Calculated properties

Crystal	Symmetry	Theory	Centroid of the occupied palladium d states [eV]
rhombohedral palladium ditelluride	R3̄m, No. 166	r²SCAN	-4.03